First-principles data

According to PBE, a sheet of MoReS₄ (+0.8% biaxial strain in its plane) has a near-Fermi-level density of states (DOS, window half-width ≈ 0.2 eV) of 0.584 states/eV per atom, a strain-induced change in total energy of 1.116 meV/atom and an avg. in-plane σ_2D (tension > 0) of 0.576 N/m.
At the PBEsol level, ZnSnS2 (space group P4mm) (remark: doubtful) shows a near-Fermi-level density of states (DOS, window half-width ≈ 0.2 eV) of 0.188 states/eV per atom.
At the PBE level, Li₂ScTaS₄ (space group P2/m, no. 10) (-1.5% uniaxial strain along [010]) shows a near-Fermi-level density of states (DOS, window half-width ≈ 0.2 eV) of 0.332 states/eV per atom, a strain-induced change in total energy of 1.662 meV/atom and a uniaxial stress (+ tensile, − compressive) of -2.073 GPa.
At the PBE level, GePb4C4Sn (space group Imm2) shows a near-Fermi-level density of states (DOS, window half-width ≈ 0.2 eV) of 0.152 states/eV per atom.
According to r2SCAN, Mn₂Co₃Pt₃ (space group Pmm2, no. 25) (on the lattice of Mn2Co3Ni3) (remark: doubtful: it relaxed to a cell whose proportions differ from the given one's by over 8%) has a near-Fermi-level density of states (DOS, window half-width ≈ 0.2 eV) of 0.808 states/eV per atom, a spin polarization near E_F of -11.82 % and a largest local magnetic moment (spin contribution) of 3.387 μ_B.
At the PBE+D3(BJ) level, TaPtSe₄ (space group P2/m, no. 10) (on the lattice of TaPtS4) shows a near-Fermi-level density of states (DOS, window half-width ≈ 0.2 eV) of 0.613 states/eV per atom.
At the PBEsol level, BaHg₂As₂ (space group I4/mmm, no. 139) (-1.2% uniaxial strain along [110]) shows a near-Fermi-level density of states (DOS, window half-width ≈ 0.2 eV) of 0.373 states/eV per atom, a strain-induced change in total energy of 0.374 meV/atom and a uniaxial stress (+ tensile, − compressive) of -0.433 GPa.
At the r2SCAN+SOC level, HfZr₃N₄ (space group Pm3̄m, no. 221) shows a near-Fermi-level density of states (DOS, window half-width ≈ 0.2 eV) of 0.308 states/eV per atom.